First-principles data

compound, theory, remark, result
film of trigonal ZrS2(0001) on hexagonal perovskite Ba5Nb4O15(0001), r2SCAN+rVV10, -, work of separation per unit area 0.305 J m⁻²; closest atomic contact across the interface 3.21 angstrom; interface dipole 0.336 eV
film of fcc Pt(111) on orthorhombic BaPd(010), r2SCAN+rVV10, -, work of separation per unit area 2.26 J m⁻²; closest atomic contact across the interface 2.78 angstrom; contact potential difference 3.67 eV
Fm-3m CaO(100) on Cmce Bi2TeO6(010), r2SCAN+rVV10, -, work of separation per unit area 1.23 J m⁻²; closest atomic contact across the interface 2.24 angstrom; interface dipole -3.01 eV
film of orthorhombic Cr3C2(001) on cubic BaSnO3(110), r2SCAN+rVV10, this method failed a lab check: work of separation, work of separation per unit area 2.93 J m⁻²
film of cubic RbI(100) on orthorhombic ScAlN2(010) [wurtzite (10-10)], r2SCAN+rVV10, -, work of separation per unit area 0.838 J m⁻²; closest atomic contact across the interface 2.91 angstrom; interface dipole -0.427 eV
film of hexagonal ZnO(10-10) on Ruddlesden-Popper Ba2ZrS4(001), r2SCAN+rVV10, -, work of separation per unit area 1.46 J m⁻²; closest atomic contact across the interface 2.32 angstrom; interface dipole 1.44 eV
film of cubic PbSe(100) on cubic PbS(100), r2SCAN+rVV10, -, work of separation per unit area 0.762 J m⁻²; closest atomic contact across the interface 3.01 angstrom; interface dipole -0.0772 eV
"film of hexagonal Sr(10-10) on orthorhombic Y3Ge5(010), coincidence cell 2", r2SCAN+rVV10, -, work of separation per unit area 1.57 J m⁻²; closest atomic contact across the interface 3.04 angstrom; contact potential difference -1.38 eV
Fm-3m AgCl(100) on P41212 TeO2(100), r2SCAN+rVV10, -, work of separation per unit area 0.533 J m⁻²; closest atomic contact across the interface 2.21 angstrom; interface dipole 0.859 eV
film of tetragonal InGaAs2(100) [zincblende (110)] on cubic Ge(110), r2SCAN+rVV10, -, work of separation per unit area 2.03 J m⁻²; closest atomic contact across the interface 2.44 angstrom; interface dipole -0.0671 eV
Im-3m W(111) on Fm-3m BaF2(111), r2SCAN+rVV10, this method failed a lab check: work of separation, work of separation per unit area 1.47 J m⁻²
film of cubic YH2(111) on cubic SrO(100), r2SCAN+rVV10, this method failed a lab check: work of separation, work of separation per unit area 0.471 J m⁻²
film of trigonal Ti6O(0001) on cubic CdF2(111), r2SCAN+rVV10, this method failed a lab check: work of separation, work of separation per unit area 3.20 J m⁻²
film of rock-salt MgO(100) on cubic BaSnO3(100), r2SCAN+rVV10, -, work of separation per unit area 2.32 J m⁻²; closest atomic contact across the interface 2.12 angstrom; interface dipole -0.522 eV
"film of hexagonal BN(0001) on rhombohedral ZnTiO3(0001), coincidence cell 3", r2SCAN+rVV10, -, work of separation per unit area 0.533 J m⁻²; closest atomic contact across the interface 2.21 angstrom; interface dipole -0.791 eV
film of cubic LaS(100) on fcc Cu(100), r2SCAN+rVV10, -, work of separation per unit area 1.73 J m⁻²; closest atomic contact across the interface 2.74 angstrom; contact potential difference -2.59 eV